Simulation summary

cleavage of the Ge–O bond by aqueous HF2⁻ in the Ge(OH)F2-OGe(OH)3 cluster model of GeO2, with 3 extra explicit water molecules and 1 M etchant, via an associative route by r2SCAN-D4/SMD//B3LYP-D4 (remark: this method missed its lab check) -> relative Gibbs energy of the pre-reactive complex (25 °C, separated reactants as zero) -9.4 kJ mol⁻¹, G(TS1) − G(separated reactants) for Ge–F bond formation with H transfer at 25 °C 0.8 kJ mol⁻¹, relative Gibbs energy of intermediate 1 (adduct, 25 °C, separated reactants = 0) -50.3 kJ mol⁻¹, G(TS2) − G(separated reactants) for the Ge–F bond-forming and H-transfer step at 25 °C -32.9 kJ mol⁻¹, ΔG of the second intermediate vs. separated reactants (adduct, 25 °C) -69.8 kJ mol⁻¹, Gibbs energy ΔG of transition state 3 (hydrogen transfer step) with respect to infinitely separated reactants at 25 °C -58.2 kJ mol⁻¹
aqueous cleavage of the Si-N bond of Si(OH)3-NH2 (a cluster model of silicon nitride) by water (helped by acetic acid), with 3 extra explicit water molecules and 1 M etchant, via an associative route by ωB97M-V/SMD//B3LYP-D4 (remark: this method missed its lab check) -> relative Gibbs energy of the pre-reactive complex (25 °C, separated reactants as zero) 5.3 kJ mol⁻¹, G(TS1) − G(separated reactants) for Si–O bond formation with H transfer at 25 °C 17.6 kJ mol⁻¹, ΔG of the adduct intermediate with respect to the separate reactants at 25 °C -12.0 kJ mol⁻¹, G_rel(TS2) at 25 °C (Si–N bond rupture, isolated reactants = 0) 0.1 kJ mol⁻¹, Gibbs free energy of the product complex relative to the separated reactants at 25 °C -54.5 kJ mol⁻¹
aqueous oxidation of the Si-Si bond of Si(OH)3-SiH2BH3⁻ (a cluster model of boron-doped silicon) by peracetic acid, 3 additional explicit water molecules, 1 M etchant, single-step oxidation by ωB97M-V/C-PCM//B3LYP-D4 (remark: this method missed its lab check) -> relative Gibbs energy of the pre-reactive complex (25 °C, separated reactants as zero) 13.3 kJ mol⁻¹, Gibbs energy of the transition state relative to the separated reactants (2 Si-O bonds form, Si-Si breaks, O-O breaks and 2 H transfers, 25 °C) 96.6 kJ/mol, Gibbs free energy of the product complex relative to the separated reactants at 25 °C -541.4 kJ mol⁻¹
HF-assisted hydrolysis of the Si–O bond in the SiO2 cluster model Si(OH)F2-OSiH3 in aqueous solution, with 3 extra explicit water molecules and 1 M etchant, via an associative route by ωB97M-V/SMD//B3LYP-D4 (remark: this method missed its lab check) -> relative Gibbs energy of the pre-reactive complex (25 °C, separated reactants as zero) 19.4 kJ mol⁻¹, free energy of the Si–O bond-forming transition state TS1 relative to the isolated reactants at 25 °C 40.1 kJ mol⁻¹, relative Gibbs energy of intermediate 1 (adduct, 25 °C, separated reactants = 0) 28.0 kJ mol⁻¹, ΔG(TS2, 3 H transfers) vs. separated reactants at 25 °C 50.2 kJ mol⁻¹, ΔG of the second intermediate vs. separated reactants (adduct, 25 °C) 39.0 kJ mol⁻¹, Gibbs energy ΔG of transition state 3 (hydrogen transfer step) with respect to infinitely separated reactants at 25 °C 51.6 kJ mol⁻¹
breaking of the Ge-Si bond in a cluster model of SiGe, Ge(GeH3)(SiH3)(OH)-SiH3, on reaction with F⁻ in the aqueous phase, 3 more waters included explicitly, 1 mol dm⁻³ etchant, proceeds directly with no adduct by ωB97M-V/C-PCM//B3LYP-D4 (remark: this method missed its lab check) -> relative Gibbs energy of the pre-reactive complex (25 °C, separated reactants as zero) 28.3 kJ mol⁻¹, ΔG of the intermediate vs. separated reactants (bond broken, new group bound to the center, 25 °C) 127.6 kJ mol⁻¹, TS2 free energy referenced to the free reactants (H-transfer step, T = 25 °C) 135.7 kJ mol⁻¹, Gibbs free energy of the product complex relative to the separated reactants at 25 °C 19.3 kJ mol⁻¹
aqueous wet-etch step in which water, with help from H3PO4, breaks the Si-F bond of the fluorinated SiO2 model cluster Si(OSiH3)3-F, with 3 extra explicit water molecules and 1 M etchant, via an associative route by ωB97M-V/C-PCM//B3LYP-D4 (remark: this method missed its lab check) -> relative Gibbs energy of the pre-reactive complex (25 °C, separated reactants as zero) 38.6 kJ mol⁻¹, free energy of the Si–O bond-forming transition state TS1 relative to the isolated reactants at 25 °C 59.9 kJ mol⁻¹, relative Gibbs energy of intermediate 1 (adduct, 25 °C, separated reactants = 0) 56.4 kJ mol⁻¹, TS3 free energy vs. free reactants (H transfer with Si-F bond rupture, 25 °C) 81.8 kJ mol⁻¹, Gibbs free energy of the product complex relative to the separated reactants at 25 °C 45.5 kJ mol⁻¹
the aqueous cleavage of the Si-Cl bond of Si(SiH3)3-Cl (a cluster model of silicon after a halogen's etch) by water (helped by HF), 3 further explicit waters, etchant at 1 mol/L, associative path by PBE0-D3(BJ)/SMD//B3LYP-D4 (remark: this method missed its lab check) -> relative Gibbs energy of the pre-reactive complex (25 °C, separated reactants as zero) 31.4 kJ mol⁻¹, ΔG of the adduct intermediate with respect to the separate reactants at 25 °C 35.1 kJ mol⁻¹, Gibbs free energy of TS2 (Si–Cl bond cleavage with H transfer) relative to the separated reactants at 25 °C 37.2 kJ mol⁻¹, Gibbs free energy of the product complex relative to the separated reactants at 25 °C 18.0 kJ mol⁻¹
aqueous cleavage of the Si-H bond of Si-H at a corner of a ten-atom cage cut from silicon and capped with H, as on a (111) face (a cluster model of silicon) by OH⁻, with 3 extra explicit water molecules and 1 M etchant, via an associative route by ωB97M-V/SMD//B3LYP-D4 (remark: this method missed its lab check) -> relative Gibbs energy of the pre-reactive complex (25 °C, separated reactants as zero) 29.8 kJ mol⁻¹, free energy of the Si–O bond-forming transition state TS1 relative to the isolated reactants at 25 °C 60.0 kJ mol⁻¹, ΔG of the adduct intermediate with respect to the separate reactants at 25 °C 27.6 kJ mol⁻¹, Gibbs free energy of TS2 (Si–H cleavage and 2 H transfers) relative to the separated reactants at 25 °C 98.5 kJ mol⁻¹, Gibbs free energy of the product complex relative to the separated reactants at 25 °C -56.7 kJ mol⁻¹